First-principles data

ZnO (space group P6_3mc) doped with 8.8×10²⁰ cm⁻³ of Mo replacing 2.08% of the Zn atoms, periodic dopants in charge state q = 0, undoped lattice parameters from r2SCAN, w/o SOC | LAK on r2SCAN geometries (remark: not checked against measurements) | shift of the valence band edge on doping (aligned at the host's cores): -0.014 eV | spectral weight kept by the valence band edge: 84 % | share of the valence band edge on Mo: 0.2 % | spin splitting of the valence band edge (minority minus majority): 0.003 eV | shift of the conduction band edge on doping (aligned at the host's cores): -0.027 eV | spectral weight kept by the conduction band edge: 98 %
P-doped 2H-MoSe2 (P63/mmc, 6.25% of Se sites substituted, 2.0×10²¹ cm⁻³), bulk layered material, ordered neutral dopants, lattice constants fixed at pristine r2SCAN+rVV10 values, SOC neglected | LAK on r2SCAN+rVV10 geometries (remark: not checked against measurements) | shift of the valence band edge on doping (aligned at the host's cores): 0.388 eV | spectral weight kept by the valence band edge: 71 % | share of the valence band edge on P: 14 % | shift of the conduction band edge on doping (aligned at the host's cores): 0.071 eV | spectral weight kept by the conduction band edge: 94 % | share of the conduction band edge on P: 0.6 %